Simulation summary

Calculations on V_O near the interfaces of a Hf0.5Zr0.5O2/SiO2 bilayer on Si(001) (depth 0.9 Å in the amorphous SiO2, from interface 2 (the first interface between SiO2 and Hf0.5Zr0.5O2), site with 1 Si + 1 Zr neighbours) with TASK (remark: one site in one model; includes a wider rearrangement of the stack; the same calculation in HSE06 missed its lab check) yield an effective Hubbard correlation energy U of the defect at charge +1 of -2.88 eV.